Simulation summary

Within MVS, dreyerite (BiO4V) (uniaxial strain ε = +3% along [001]) is found to have a calculated smallest direct gap of 2.565 eV.

Al2As2BP (space group P3m1) ((0001) plane strained biaxially by +1%) was studied in hybrid DFT (HSE06), where its calculated smallest direct gap equals 1.058 eV.

Al2AsBi (space group C222) was studied in hybrid DFT (HSE06), where its calculated smallest direct gap equals 1.176 eV.

Within WC, AlHKSb (space group R3m) ((0001) plane strained biaxially by -2%) is found to have a calculated smallest direct gap of 2.090 eV.

Within GAM, Pt2S3Se3Ti (space group Cm) ((001) plane strained biaxially by -2.25%) is found to have a calculated smallest direct gap of 0.404 eV.

SSe5Sn2Zr (space group P3m1) was studied in hybrid DFT (HSE06), where its calculated smallest direct gap equals 1.668 eV.

Within WC, In4S2SeTe3 (space group P1) ((010) plane strained biaxially by -1%) is found to have a calculated smallest direct gap of 0.895 eV.

Within r2SCAN+D3(BJ), ordered Ga2Se1.5Te1.5 (space group Cm) is found to have a calculated smallest direct gap of 0.756 eV.

Within WC, CdHfO3 (space group R-3) is found to have a calculated smallest direct gap of 3.038 eV.

Experimentally, As2CdSn (I-42d) has a band gap of 0.26 eV (chalcopyrite, 0 K). chalcopyrite As2CdSn was studied in HISS, where its calculated smallest direct gap equals 0.625 eV.

Cl6Na2PbSr (space group R3) ([11-20], [1-100] shear strain component = +2.25%) was studied in DFT (r2SCAN), where its calculated smallest direct gap equals 4.786 eV.

Within HSEsol, AgAuHgSiSeTe3 (space group P1) is found to have a calculated smallest direct gap of 0.615 eV.

Cd3Mg2Se3Te2 (space group R3m) (-3.6% strain along [0001], no Poisson relaxation) was studied in hybrid DFT (HSE06), where its calculated smallest direct gap equals 1.358 eV, its energy relative to the unstrained cell equals 9.337 meV/atom and its uniaxial stress, positive in tension equals -2.741 GPa.

Within hybrid DFT (HSE06), As4Ga4InP (space group R3m) ((0001) plane strained biaxially by +1.5%) is found to have a calculated smallest direct gap of 0.822 eV, an energy relative to the unstrained cell of 5.121 meV/atom and a mean in-plane stress, positive in tension of 2.269 GPa.

CsTe2Y (space group R3m) was studied in vdW-DF3-opt1, where its calculated smallest direct gap equals 1.640 eV.

CaCuFTe (space group P4/nmm) ((001) plane strained biaxially by -0.75%) was studied in r2SCANh, where its calculated smallest direct gap equals 2.922 eV, its energy relative to the unstrained cell equals 0.675 meV/atom and its mean in-plane stress, positive in tension equals -0.775 GPa.